At the HSE06 level, AgCrHfS4 (Imma, #74) shows a theoretical band gap of 1.62 eV.
At the r2SCAN level, PtAu(SO4)2 (C2/m) shows a theoretical band gap of 0.71 eV.
At the r2SCAN level, Nb3O5 (Cc, #9) shows an electron density of states mass of 3.3 m_e, an effective density of conduction states at 300 K of 1.5e+20 per cm³, a distance to the next conduction band of its spin of 0.12 eV, a hole mass of 4.0 m_e, a hole density of states mass of 5.9 m_e and an effective density of valence states at 300 K of 3.6e+20 per cm³.
According to r2SCAN, ScRu2Sn (P4/mmm, #123) has a wavelength (dip in reflectance) of 450 nm and a reflectance (dip in reflectance) of 42 %.
According to r²SCAN+rVV10, SrAs2 (P2_1/m, #11) has a shear modulus of 26.1 GPa, a Young's modulus of 66.3 GPa, a Poisson ratio of 0.27, a density of 5.16 g/cm³, a hydrostatic bulk modulus of 47.2 GPa and a universal anisotropy index of 1.1.
At the r2SCAN level, WNi9Si2 (P4/mmm) shows a unscreened plasma energy of free electrons of 2.74 eV, a least unscreened plasma energy over polarisations of 1.61 eV, a lowest plasmon of 19.33 eV, a plasmonic quality −ε1/ε2 at 633 nm of 0.20, a sunlight absorbed by an opaque piece of 37 % and a daylight through a 10 nm film of 16 %.
According to r2SCAN, V2Cr4Ge3C3 (C2/c, #15) has an energy of formation of -0.20 eV per atom.
At the r2SCAN level, CaNiGa3 (Cmcm, #63) shows an electrons per atom (filled shells, Ni 3d) of 8.9, a band centre from the Fermi level (filled shells, Ni 3d) of -1.91 eV, an electrons per atom (filled shells, Ga 4s) of 1.2, a band centre from the Fermi level (filled shells, Ga 4s) of -6.35 eV, an electrons per atom (filled shells, Ga 4p) of 2.4 and a band centre from the Fermi level (filled shells, Ga 4p) of -3.17 eV.
At the r2SCAN level, La2MnC2 (C2/m, #12) shows a log moment slope with log volume of 4.48 and a hydrostatic bulk modulus of 77.1 GPa.
At the r²SCAN + SOC level, Nb3SeI4Br3 (P3m1, #156) shows a valence spin splitting of 3 meV and a conduction spin splitting of 7 meV.
According to r2SCAN, RhPd3B2 (C2/m, #12) has a nearest neighbours (Rh–B) of 2.04 Å and a nearest neighbours (Pd–B) of 2.14 Å.
According to r2SCAN, Ti3Rh3Ge2Si (P-62m) has a states at the Fermi level per eV per atom of its element (Ti 3d) of 1.73, a states at the Fermi level per eV per atom of its element (Rh 4d) of 0.90, a states at the Fermi level per eV per atom of its element (Ge 4s) of 0.046, a states at the Fermi level per eV per atom of its element (Ge 4p) of 0.16 and a states at the Fermi level per eV per atom of its element (Si 3p) of 0.34.